Computed values

compound & symmetry & method & abs. cross section per particle volume (small sphere in water, 400–700 nm) [μm²/μm³] & abs. cross section per particle volume (small sphere in water, 700–1350 nm) [μm²/μm³] \\
\hline
WMnRuAl & F$\bar{4}$3m, #216 & r2SCAN & 4.7 & 0.77 \\
Ca2Rh3CuAs4 & P-4m2 & r2SCAN & 29 & 6.5 \\
BaSr$_3$Pd & Cmmm, #65 & r²SCAN+rVV10 & 51 & 8.0 \\
LaRhAs & P6$_3$/mmc, #194 & r2SCAN & 19 & 7.4 \\
YMg2Al9 & R-3m & r2SCAN & 7.1 & 2.2 \\
La$_2$Pt$_3$ZnGa$_4$ & P$\bar{4}$m2, #115 & r2SCAN & 23 & 5.5 \\
La$_3$Ir$_2$In$_3$ & C2/m, #12 & r2SCAN & 17 & 5.6 \\
Sr$_2$Pt$_4$Zn$_3$Sn & P$\bar{4}$m2, #115 & r2SCAN & 25 & 4.4 \\
ScHf$_2$Rh & Immm, #71 & r2SCAN & 17 & 5.2 \\
Cu3SiSe4 & I-42m & r2SCAN & 4.4 & 17 \\
Zr$_5$Al & Cm, #8 & r2SCAN & 13 & 4.3 \\
Ta6Nb5Ir & Immm & r2SCAN & 13 & 4.3 \\